Calculations on Y₂SiMoO₈ (I4̄, #82) ((001) plane strained biaxially by +1.2%) with r2SCAN yield a lowest optical phonon at the zone centre (negative if imaginary) of 101.6 cm⁻¹, a mean electronic relative permittivity of 4.297, a long-wavelength refractive index (mean over directions) of 2.073 and a birefringence (extraordinary less ordinary index) of -0.089.